Calculations on an isolated sheet of CdI2-type magnesium chloride (2 monolayers) with DFT-LDA yield an electron affinity χ of 2.79 eV.
Calculations on iron(III) tantalate (FeTaO₄) in C2/m, No. 12 with DFT (PBE) yield an E_form of -2.16 eV per atom.
With PBE+D3(BJ), we obtain for ordered MoS₁.₇₅Se₀.₂₅ in P3m1, No. 156 a stiffness matrix element C13 of 11.02 GPa, a stiffness matrix element C33 of 64.12 GPa and a stiffness matrix element C44 of 21.18 GPa.
With vdW-DF2, we obtain for an isolated sheet of 4H-gallium selenide (2 monolayers) an electron affinity χ of 4.18 eV. Experiment gives GaSe (phase not stated) an electron affinity of 3.35 eV.
With r2SCAN meta-GGA, we obtain for the ordered Sn₀.₅Ge₀.₂₅Si₀.₂₅ (112̄0) surface in R3m, No. 160 (d_slab = 6.4 Å, hydrogen termination) a calculated minimum direct energy gap of 1.513 eV.
With EAM (force field), we obtain for Pt₃AuAg in P1̄, No. 2 a shear modulus (VRH average) of 49.19 GPa, an isotropic Young's modulus in the Voigt–Reuss–Hill (VRH) scheme of 137.6 GPa, a frequency of the highest optical mode at Γ in the computed cell of 200.4 cm^-1 and an E_mix (ref. Au₄Ag and Pt₄Ag, both C2/m) of 119.9 meV per atom.
Calculations on an isolated sheet of SnSSe in P3m1, No. 156 (3 monolayers) with revPBE+D3(BJ) (remark: doubtful) yield an electron affinity χ of 4.88 eV.
With MACE-MPA-0 (machine-learned potential), we obtain for Ti₅C₂N₃ in Immm, No. 71 an E_form of -1.46 eV per atom.
Calculations on the GaAlNP (112̄0) surface in R3m, No. 160 (8.7 Å thick layer) with PET-MAD-S 1.6 (machine-learned potential) yield a surface energy per unit area of 0.52 J m-2.
With DFT (PBE), we obtain for a neutral As vacancy in Al2PAs in R3m (under +1.2% of biaxial strain in the (0001) plane ({111} on the underlying cubic axes), 52-atom cell) (remark: doubtful) a calculated electronic gap between occupied and empty levels of 0.178 eV.
With r2SCAN meta-GGA, we obtain for a Sb substitutional on Se (Sb_Se) in pyrite-type palladium diselenide (sublattice concentration 1/16) a length of lattice vector a of 6.258 Å, an average bond length at the dopant site (4 nearest neighbors) of 2.632 Å and a ΔV_atom/V_atom of 1.009 %.
Calculations on the ordered Ba₀.₅Sr₀.₅PtSb₃ (110) surface in Amm2, No. 38 (10.6 Å thick layer) with r2SCAN meta-GGA yield an E_vac − EF of 3.80 eV.